First-principles data

compound & case & theory & remark & log10(r_net / s⁻¹) per site at 250 °C, competing reactions neglected & log10(r_net / s⁻¹) per site at 400 °C, competing reactions neglected & log10(r_net / s⁻¹) per site at 550 °C, competing reactions neglected \\
\hline
amorphous SiO2 with 4.1 OH per nm² & reaction [C7H17NO2Si]H* + MoCl5 → [C7H17NO2Si]MoCl4* + HCl at a full inhibitor layer of (3-aminopropyl)triethoxysilane (bound by APTES + H* → SiC7H18NO2* + C2H6O; 1.4 per nm²), 1.45 nm² cell, gas at 10 Pa & transition-state theory on r2SCAN+rVV10 & not checked against measurements; an unconfirmed saddle; one patch of a glass that a learned potential made; the separated products may be too high; the slab has a lower form; with estimated vibrations & 2.2 & 1.7 & 1.5 \\